Calculated properties

Compound	Symmetry	System	Functional	Result
ZnBa2N2(1 1 0) surface	I4/mmm	top layer ZnBa2N2, then ZnBa2N2	r2SCAN meta-GGA	E_SS − E_V (filled surface states) 0.18 eV; directionally averaged tensile surface stress 0.9 N/m
InLaF6(2 1 0) surface	Fm-3m	top layer F, then F and LaInF2	r2SCAN meta-GGA	E_SS − E_V (filled surface states) 1.59 eV; depth of empty surface states below the conduction band minimum 0.85 eV; directionally averaged tensile surface stress 0.4 N/m